DFT results

r²SCAN predicts that O-doped Rh Σ5 (210)[001] symmetric tilt grain boundary (fcc) (one solute atom per 0.81 nm²) (remark: only its sign was checked against measurements; the host has moments that may be an artifact) has a Rice-Wang change in the work of separation per solute atom (negative if embrittling) (solute at its most stable site on either fracture surface) of -1.90 eV and a change in the work of separation per area (solute at its most stable site on either fracture surface) of -0.38 J/m².

GGA-PBEsol gives W segregant at the Ti-terminated Ir(111)/TiN(111) coincidence interface (one solute atom per 1.02 nm², matched at 16:13 surface cells, rotated by 13.9°, TiN strained by 0.8% and 0.8%) (remark: the same calculation in r2SCAN missed its lab check; an idealized interface, with no sites tried inside the TiN; the conductor would break within itself first) a Rice-Wang change in the work of separation per solute atom (negative if embrittling) (solute on the Ir fracture surface) of -0.42 eV.